Calculated properties

SevenNet-l3i5 (machine-learned potential) gives the (001) facet of K3Cl2Br (space group Immm) (6.9 Å film) a surface energy per unit area of 0.28 J/m2.